## diffusion of the pair of substitutional Si and a vacancy on Al sites along the coincidence interface of Al3Sc(111) with Ta-terminated WC-type TaN(0001), matched at 1:4 surface cells, rotated by 0°, TaN strained by -1.6% and -1.6%
DFT (PBEsol) results
remark: the same calculation in r2SCAN missed its lab check; an idealized interface
migration energy barrier in the [10-1] direction: 1.32 eV
migration energy barrier in the [-12-1] direction: 1.32 eV
lowest activation energy for migration along the boundary minus that in the bulk: 0.26 eV
migration barrier in the easiest direction minus the bulk's, plus the segregation energy: 0.24 eV

## diffusion of the pair of substitutional Cu and a vacancy on Al sites along the Σ5 (310)[001] symmetric tilt grain boundary in CsCl-type IrAl
RPBE results
remark: not checked against measurements
migration energy barrier in the [001] direction: 1.19 eV
migration energy barrier in the [1-30] direction: 4.07 eV
lowest activation energy for migration along the boundary minus that in the bulk: -1.11 eV
migration barrier in the easiest direction minus the bulk's, plus the segregation energy: -0.62 eV

## diffusion of the pair of substitutional P and a vacancy on Ni sites along the (110) twin boundary in MnP-type NiSi
RPBE results
remark: not checked against measurements; a path might leave an antisite behind
migration energy barrier in the [001] direction: 1.78 eV
migration energy barrier in the [1-10] direction: 1.78 eV

## cubic TiC [Fm-3m], vacancy-mediated migration of La, on Ti's site, paired with a vacancy of Ti
RPBE on r2SCAN geometries results
remark: not checked against measurements; a lower path may be missing; activation energies built on it missed their lab check
migration barrier in all three dimensions: 4.87 eV

## Ru2Al3 [I4/mmm], Zn migration by the vacancy mechanism, on Ru's site, paired with a vacancy of Ru
optB86b-vdW on r2SCAN geometries results
remark: not checked against measurements; an upper bound; activation energies built on it missed their lab check
in-plane migration barrier, (001) plane: 3.18 eV
upper bound on the migration barrier for three-dimensional diffusion: 6.18 eV
highest transition-state energy among the impurity hops, referenced to the ground-state impurity–vacancy complex: 2.08 eV

## cubic Ag [Fm-3m], vacancy-mediated migration of Ni, on Ag's site, paired with a vacancy of Ag
PBEsol on r2SCAN geometries results
remark: not checked against measurements
migration barrier in all three dimensions: 1.03 eV
highest transition-state energy among the impurity hops, referenced to the ground-state impurity–vacancy complex: 1.03 eV
vacancy–solute binding energy, positive for attraction: 0.03 eV

## Pd2Si [P-62m], Fe migration by the vacancy mechanism, on Pd's site, paired with a vacancy of Pd
optB86b-vdW on r2SCAN geometries results
remark: not checked against measurements; a lower path may be missing; activation energies built on it missed their lab check
in-plane migration barrier, (001) plane: 1.01 eV
upper bound on the migration barrier for three-dimensional diffusion: 1.01 eV
highest transition-state energy among the impurity hops, referenced to the ground-state impurity–vacancy complex: 1.01 eV

## hexagonal ZrB2 [P6/mmm], vacancy-mediated migration of Ga, on Zr's site, paired with a vacancy of Zr
RPBE on r2SCAN geometries results
remark: not checked against measurements; activation energies built on it missed their lab check
in-plane migration barrier, (001) plane: 4.53 eV
upper bound on the migration barrier for three-dimensional diffusion: 8.18 eV
highest transition-state energy among the impurity hops, referenced to the ground-state impurity–vacancy complex: 4.53 eV

## zinc-blende BAs, migration of the Sb interstitial, path: the lowest for long-range travel, charge +1
DFT (PBEsol) results
remark: not checked against measurements
activation barrier for hopping: 2.75 eV
volume of migration, defined as +∂Em/∂p: -2.9 Å³
strain derivative of the migration barrier for biaxial strain in the (001) plane (tensile positive), minimum over orientations: -34 meV/%
maximum ∂Em/∂ε_biax over orientations, (001) plane, tensile strain positive: 139 meV/%
lowest (signed) strain coefficient of the migration energy among orientations, under uniaxial tension along [110]: -96 meV/%
maximum strain derivative of the migration barrier over orientations, uniaxial stress along [110] (tensile strain positive): 129 meV/%

## diffusion of the interstitial H along the coincidence interface of Al-terminated θ-CuAl2(001) with two sheets of graphene, matched at 3:20 surface cells, rotated by 15°, graphene strained by 3.5% and -0.4%
r2SCAN+rVV10 results
remark: the same calculation in r2SCAN missed its lab check; an idealized interface
migration energy barrier in the [010] direction: 0.61 eV
migration energy barrier in the [-100] direction: 0.61 eV
lowest activation energy for migration along the boundary minus that in the bulk: 0.54 eV
migration barrier in the easiest direction minus the bulk's, plus the segregation energy: -0.01 eV

## TiAl3 [I4/mmm], Sb migration by the vacancy mechanism, on Al's site, paired with a vacancy of Al
PBEsol on r2SCAN geometries results
remark: not checked against measurements; an upper bound; activation energies built on it missed their lab check
in-plane migration barrier, (001) plane: 0.89 eV
upper bound on the migration barrier for three-dimensional diffusion: 1.66 eV
highest transition-state energy among the impurity hops, referenced to the ground-state impurity–vacancy complex: 0.77 eV

## TaB2 [P6/mmm], Hf migration by the vacancy mechanism, on Ta's site, paired with a vacancy of Ta
r2SCAN meta-GGA results
remark: not checked against measurements; the ideal crystal is unstable in this method; activation energies built on it missed their lab check
in-plane migration barrier, (001) plane: 6.47 eV
upper bound on the migration barrier for three-dimensional diffusion: 9.20 eV
highest transition-state energy among the impurity hops, referenced to the ground-state impurity–vacancy complex: 6.47 eV

## diffusion of the interstitial O along the Σ3 (112)[1-10] symmetric tilt grain boundary in fluorite CoSi2
DFT (PBEsol) results
remark: not checked against measurements
migration energy barrier in the [1-10] direction: 0.73 eV
migration energy barrier in the [11-1] direction: 2.00 eV
lowest activation energy for migration along the boundary minus that in the bulk: -0.16 eV
migration barrier in the easiest direction minus the bulk's, plus the segregation energy: -1.63 eV

## cubic NbC [Fm-3m], vacancy-mediated migration of Zr, on Nb's site, paired with a vacancy of Nb
r2SCAN meta-GGA results
remark: not checked against measurements; activation energies built on it missed their lab check
migration barrier in all three dimensions: 4.96 eV
highest transition-state energy among the impurity hops, referenced to the ground-state impurity–vacancy complex: 4.96 eV

## tetragonal Ta4N3 [I4/mmm], migration of the Sn interstitial, vacancy-ordered rock-salt structure
r2SCAN meta-GGA results
remark: not checked against measurements; the ideal crystal is unstable in this method; a lower path may be missing
in-plane migration barrier, (001) plane: 3.74 eV
upper bound on the migration barrier for three-dimensional diffusion: 5.19 eV
transition-state solution energy of Sn, highest saddle, vs. elemental bulk Sn: 12.44 eV

## diffusion of the pair of substitutional Cl and a vacancy on Ni sites along the Σ9 (221)[1-10] symmetric tilt grain boundary in CsCl-type NiAl
r2SCAN meta-GGA results
remark: not checked against measurements; the defect's lowest form includes an antisite, and might come apart; a path might leave an antisite behind; a lower path may exist
migration energy barrier in the [1-10] direction: 2.58 eV
migration energy barrier in the [11-4] direction: 2.97 eV
lowest activation energy for migration along the boundary minus that in the bulk: -0.45 eV
migration barrier in the easiest direction minus the bulk's, plus the segregation energy: -2.04 eV

## hexagonal MoP [P-6m2], vacancy-mediated migration of Ge, on P's site, paired with a vacancy of P
optB86b-vdW on r2SCAN geometries results
remark: not checked against measurements; activation energies built on it missed their lab check
in-plane migration barrier, (001) plane: 1.90 eV
upper bound on the migration barrier for three-dimensional diffusion: 4.12 eV
highest transition-state energy among the impurity hops, referenced to the ground-state impurity–vacancy complex: 1.79 eV

## WC [P-6m2], Ga migration by the vacancy mechanism, on W's site, paired with a vacancy of W
optB86b-vdW on r2SCAN geometries results
remark: not checked against measurements; activation energies built on it missed their lab check
in-plane migration barrier, (001) plane: 3.31 eV
upper bound on the migration barrier for three-dimensional diffusion: 4.12 eV
highest transition-state energy among the impurity hops, referenced to the ground-state impurity–vacancy complex: 0.76 eV

## zinc-blende GaAs, As-vacancy-assisted migration of As-site Se, path: the lowest for long-range travel, charge +2
r2SCAN meta-GGA results
remark: the pair may not be bound
activation barrier for hopping: 2.27 eV

## TaN [P-62m], Au migration by the vacancy mechanism, on Ta's site, paired with a vacancy of Ta
RPBE on r2SCAN geometries results
remark: not checked against measurements; activation energies built on it missed their lab check
diffusion barrier along [001]: 3.80 eV
upper bound on the migration barrier for three-dimensional diffusion: 5.58 eV
highest transition-state energy among the impurity hops, referenced to the ground-state impurity–vacancy complex: 3.80 eV

## MoSi2 [I4/mmm], Fe migration by the vacancy mechanism, on Mo's site, paired with a vacancy of Mo
PBEsol on r2SCAN geometries results
remark: not checked against measurements; an upper bound; activation energies built on it missed their lab check
in-plane migration barrier, (001) plane: 6.07 eV
upper bound on the migration barrier for three-dimensional diffusion: 7.16 eV
highest transition-state energy among the impurity hops, referenced to the ground-state impurity–vacancy complex: 4.30 eV

## cubic HfN [Fm-3m], vacancy-mediated migration of Y, on Hf's site, paired with a vacancy of Hf
PBEsol on r2SCAN geometries results
remark: not checked against measurements; activation energies built on it missed their lab check
migration barrier in all three dimensions: 4.83 eV
highest transition-state energy among the impurity hops, referenced to the ground-state impurity–vacancy complex: 4.41 eV

## tetragonal TiTaN2 [I4_1/amd], migration of the Cd interstitial, an ordered alloy
optB86b-vdW on r2SCAN geometries results
remark: not checked against measurements
diffusion barrier along [100]: 1.21 eV
migration barrier in all three dimensions: 1.55 eV
transition-state solution energy of Cd, highest saddle, vs. elemental bulk Cd: 13.36 eV
ΔE (true interstitial − most stable form, on a host atom's site): 0.24 eV
Em for the direct interstitial mechanism, solute never residing on a host site: 1.31 eV

## cubic RuSi [Pm-3m], vacancy-mediated migration of Nb, on Si's site, paired with a vacancy of Si
PBEsol on r2SCAN geometries results
remark: not checked against measurements; activation energies built on it missed their lab check
migration barrier in all three dimensions: 4.09 eV
highest transition-state energy among the impurity hops, referenced to the ground-state impurity–vacancy complex: 4.09 eV